Calculated properties

Ti3NbMn4 intermetallic (Pmmm) | HISS+SOC | N(E) within ~0.4 eV of E_F 0.824 states/eV per atom
AlGaSSe (P-3m1) | r²SCAN | hole effective mass (harmonic mean over directions) 0.539 m_0